Computed values

near-interfacial V_O with a neighboring 2 O → 2 N substitution in the a-SiO$_2$/a-InGaZnO$_4$ stack (model 2), a-InGaZnO$_4$ side of interface 1, d = 6.6 Å / r²SCAN (remark: one site in one model; shallow levels aren't counted; the defect moves or rebonds away from this site; includes a wider rearrangement of the stack) / stable charge with the Fermi level at the VBM of amorphous InGaZnO4 4 e / stable charge with the Fermi level at the CBM of amorphous InGaZnO4 2 e